When hexagonal Co<sub>2</sub>Th (space group P6/mmm, No. 191) is calculated with r2SCAN+rVV10 (remark: doubtful: a missing or small moment may come from starting with too little spin, or none), the formation energy is -0.01 eV per atom.
When tetragonal Pb<sub>4</sub>Pt (space group P4/nbm, No. 125) is calculated with MACE-MPA-0 (machine-learned potential), the formation energy is -0.14 eV per atom.